1. IrGe (space group Pnma): r2SCAN ρ 14.05 g/cc, E_compound − E_competing phases -16 meV atom⁻¹, cohesive energy 5.82 eV atom⁻¹, density of states at the Fermi level 0.52 per eV per atom
2. BaNb₃VO₆ (space group Pmmm): r2SCAN ρ 6.75 g/cc, cohesive energy 6.57 eV atom⁻¹, density of states at the Fermi level 0.213 per eV per atom
3. AlHCl₂ (space group Immm): r2SCAN+rVV10 ρ 2.39 g/cc, E_compound − E_competing phases -8 meV atom⁻¹, cohesive energy 3.45 eV atom⁻¹
4. β-silicon carbide: r2SCAN ρ 3.22 g/cc, E_compound − E_competing phases -299 meV atom⁻¹, cohesive energy 6.44 eV atom⁻¹; vs lab value: density 3.2 g/cm³ (3C, 300 K), cohesive energy 6.34 eV per atom (β (cubic))